Computed values

Compound, Case, Functional, Remark, Relative energy vs. surface N [eV]
subsurface interstitial N under the W(110) surface, "the most weakly bound atom of an adsorbed layer of 10.5 N atoms/nm² (6 per cell), with the others left on the surface, most stable site up to 2.15 Å deep", RPBE on rescaled rev-vdW-DF2 geometries, the same calculation in rev-vdW-DF2 missed its lab check on pure metals, 0.79
interstitial N in the Mo(111) subsurface, "nitrogen overlayer of 9.7 atoms/nm² (5 per cell), most loosely bound atom at its most stable interstitial site 2.15–4.3 Å deep, others left adsorbed", rev-vdW-DF2, "this method missed its lab check on pure metals; the layer reconstructs the surface, and other reconstructions may be lower", 1.06